When the gas-phase dissociation CuCp(PMe3)⁺ → CuCp⁺ + PMe3 is calculated with ωB97M-V//ωB97X-D3(BJ) (remark: not checked against measurements), the fragmentation energy at 0 K is 2.82 eV.
We ran r2SCAN+rVV10 on a free-standing θ-Al2O3(001) slab (C2/m) with 6 cation layers (indexing cell 11.8 × 2.9 × 5.6 Å, surface cell 2×1, H2O coverage per face: 1 per 34 Å²) (remark: not checked against measurements) and found that its mean cation–OH bond distance for 2-fold coordinated OH at the surface is 1.87 Å and its average Bader charge of surface OH bonded to 2 cations is -0.86 e.
We ran r2SCAN+rVV10 on a rearranged form of amorphous InGaZnO4 with OH, after adsorbing 5.2 HF per nm² (1.16 nm² cell) (remark: a rebuilt layer, which a real surface needn't reach; from a provisional projection; one patch of a glass that a learned potential made) and found that its mean ICOHP of the intact back bonds to Ga, In, Zn before the modification (surface O bonded to 1 H of the added atoms) is -4.74 eV and its mean ICOHP of the intact back bonds to Ga, In, Zn after the modification (surface O bonded to 1 H of the added atoms) is -3.58 eV.
We ran r2SCAN+rVV10 on single Au atom on suspended pristine single-layer h-BN, 4% biaxial tension applied (relaxed adsorption geometry) (remark: this method missed its lab check) and found that its perpendicular distance from the mid-plane of the sheet is 2.35 Å.
When interstitial N in BN [F-43m] (charge +1, spin 1, about D2d symmetry, nucleus: B with 4 N at 1.56 to 1.59 Å, 3.85 Å from the atom with the most spin, mean of 4 alike) is calculated with r2SCAN on HSE06 geometries (remark: in a test radical the isotropic part was over 25% off the all-electron value), the a_iso(¹¹B) is -0.30 MHz and the ¹¹B anisotropic hyperfine constant b (A∥ = a + 2b) is 0.33 MHz.
We ran HSE06-D3(BJ)//r2SCAN+rVV10 on the reaction GeH4 → GeH3* + H* (with the H going to the surface's O, opening one of the surface's Si-O bonds) on a-SiO2 in the dried state (surface concentration of free OH: 1.4/nm²) with Si sites that are strained and exposed (slab cell with a surface area of 1.45 nm²) (remark: not checked against measurements; one patch of a glass that a learned potential made; the slab has a lower form) and found that its ΔEr for forming the adsorbed products from the non-interacting reactants is -1.27 eV.
When the second intermediate in the aqueous cleavage of the Si-N bond of Si(NH2)3-NHSi(OH)3 (a cluster model of silicon nitride) by acid hydrolysis with H3O⁺ (3 further explicit waters, etchant at 1 mol/L, associative path; at this point: adduct) is calculated with ωB97M-V/SMD//B3LYP-D4, the Si-N Wiberg bond order (bond to the leaving group) is 0.70, the partial charge on the central Si from IAO population analysis is 1.73 e, the IAO partial charge of the leaving nitrogen atom is -1.21 e and the Wiberg bond index of the newly formed Si–O bond is 0.52.
When a Zn atom (bonded to 4 O; 2.66 Å from the defect) at interstitial H (charge +1; as a hydroxyl; nearest metals Zn at 2.3 Å, In at 2.5 Å, Zn at 2.7 Å, Zn at 2.7 Å and Zn at 2.8 Å) in amorphous InZnO_x (In/Zn = 1/3) is calculated with r²SCAN (remark: not checked against measurements; a learned potential made the glass; includes a lasting rearrangement of the glass; without the cell's charged background, about 0.2 eV higher per unit of positive charge; with the core hole its sign may differ), the Zn 1s binding energy shift without final-state effects, relative to the Zn average in the defect-free film is -0.37 eV and the initial-state Zn 1s core-level binding energy shift relative to the same atom in the defect-free structure is -0.05 eV.
We ran HSE06-D3(BJ)//r2SCAN+rVV10 on the reaction GeH4(g) → GeH3* + H* (dissociative adsorption) at the two atoms of one dimer (bare Ge and bare Ge) on clean Si0.5Ge0.5(001)-(2×1), coherently strained to the Si lattice constant (−2.0%) (lateral cell area of 2.36 nm²) (remark: not checked against measurements; one random arrangement of the alloy) and found that its adsorption energy before reaction, E(adsorbed) − E(separated) is -0.45 eV and its energy of the product relative to the separated reactants is -1.74 eV.
When the rhodium molybdenum oxide Rh2MoO6 [P4_2/mnm, no. 136] (at the r2SCAN equilibrium geometry) is calculated with PBEsol + Boltzmann transport with a constant mean free path (remark: the same calculation in r2SCAN missed its lab check; it has a gap, or nearly one, in some functional, so may be no metal; the mean Hall coefficient's sign depends on the scattering that is assumed), the low-field Hall coefficient R0 for H ∥ a at T = 295 K is 5.71 ×10⁻¹⁰ m³/C, the ordinary Hall coefficient R0 in the low-field limit (T = 295 K, H ∥ c, negative for electrons) is -3.20 ×10⁻¹⁰ m³/C and the ordinary Hall coefficient R0 in the weak-field limit at 295 K, averaged over directions (negative for electron-like carriers) is 2.74 ×10⁻¹⁰ m³/C.
We ran r2SCAN on r2SCAN+rVV10 geometries on a Co atom (bonded to 7 C, and to 2 Al of the surface) of intact adsorbed CoCp(CO)2 on pristine RuAl(110) (adsorbate coverage of 1.00 per nm²) and found that its Bader charge on Co in the ground state is 0.25 e, its Q_Bader of Co (final state, incl. core-hole charge) is 0.22 e and its Bader electrons gained by the adsorbate upon core-hole creation (overestimates the charge transfer) is 0.92.
We ran r²SCAN on interstitial Cl (Cl_i) diffusion in Ni3Al intermetallic [Pm-3m, no. 221] (Cl surrounded by 3 Ni and 1 Al at the rate-determining saddle point for three-dimensional diffusion) (remark: run without spin, though r2SCAN would give the crystal moments) and found that its minimum Cl-Ni distance is 1.95 Å, its minimum Cl-Al distance is 2.20 Å, its d(Cl–nearest ideal Ni site) is 1.31 Å and its chlorine hopping distance is 2.17 Å.
When an O atom (in C5H13O2Si; bonded to C and Si, and to 2 Mo of the surface) of reacted Si(nPr)(OMe)3 (split into C5H13O2Si (on Mo) and CH3O (on Mo)) on bare Mo(110) surface (adsorbate coverage of 0.65 per nm²) is calculated with PBEsol ΔSCF on r2SCAN+rVV10 geometries (remark: its lab check passed, but had no case like this; other products may be lower), the O 1s BE (vs. EF, one-point calibration to experiment) is 532.93 eV.
When a vacant Ru site on the Al/Ru-terminated (112) facet of Ru2Al3 (structure type Os2Al3) (bulk-truncated surface, most stable termination) is calculated with GGA-PBEsol (remark: the same calculation in r2SCAN missed its lab check on pure metals' adatoms; this ideal face wouldn't be stable in equilibrium; uses lower magnetic states in which it wasn't relaxed), the diffusion barrier Em along [-110] is 2.14 eV.
When the reaction Ir(Cp)* + H* → Ir* + CpH* on Ir(111) is calculated with harmonic transition-state theory on optB88-vdW//rev-vdW-DF2 (remark: the same calculation in rev-vdW-DF2 missed its lab check on barriers; the saddle is only one stage's, and another may be higher; DFT didn't follow the whole path), the common logarithm of the rate constant of the forward reaction in s⁻¹ per site, at 200 °C and unit coverages is -13.2, the common logarithm of the rate constant of the forward reaction in s⁻¹ per site, at 300 °C and unit coverages is -8.9, the common logarithm of the rate constant of the forward reaction in s⁻¹ per site, at 400 °C and unit coverages is -5.8 and the log10(k_rev/s⁻¹) at 300 °C, per site at unit coverages is 2.2.
When the (201) surface plane of nickel silicide NiSi [Pnma, no. 62] (outer planes as cut: Ni/Si/Ni/Ni at depths of 0.0/0.2/0.3/1.1 Å, axes: 5.2 × 3.4 × 5.6 Å) is calculated with r2SCAN+rVV10//rev-vdW-DF2 (remark: not checked against measurements), the work function φ is 4.8 eV. In the lab, NiSi (Pnma) shows a work function of 4.84 eV.